First-principles data

Crystal	System	Theory	Remark	Result
Ge(100)-2×1 with the dangling bond of every dimer atom saturated by one H	etch step (*Ge)2(*GeH)Ge• + CCl4(g) → (*Ge)2(*GeH)GeCl + CCl3(g) (the dangling bond taking Cl from CCl4), 1.28 nm² surface cell	RPBE//r2SCAN+rVV10	not checked against measurements	E_ads of the reactant (negative if bound) 0.13 eV; reaction energy from separated reactants to separated products -0.79 eV; energy of reaction from infinitely separated reactants to surface-bound products prior to desorption -0.63 eV; desorption energy of the gas-phase product -0.16 eV
SiO2(101) surface (α-cristobalite) bearing 4.9 OH/nm² as single silanols	reaction O-Sb(NMe2)2* + H2O → O-Sb(NMe2)(OH)* + HNMe2 (co-reactant's ligand exchange; following O-H* + Sb(NMe2)3 → O-Sb(NMe2)2* + HNMe2; the grafted Sb is bonded to one O of the surface), 1.63 nm² surface cell	r2SCAN+rVV10	not checked against measurements	reactant adsorption energy (negative if bound) -0.71 eV
Si(100) 2×1 with both atoms of every dimer bearing one Br	etch step (*Si)2SiBr2 + Cl(g) → (*Si)SiBr2Cl + *Si• (Cl• breaking the Si-Si back bond; once the site has reacted with 1 Br2), 1.18 nm² surface cell	rev-vdW-DF2//r2SCAN+rVV10	not checked against measurements; includes the strain of a crowded layer; one ligand starts as a bridge to another atom; without the halogen atom's spin-orbit coupling	reactant adsorption energy before reaction (negative means binding) -0.69 eV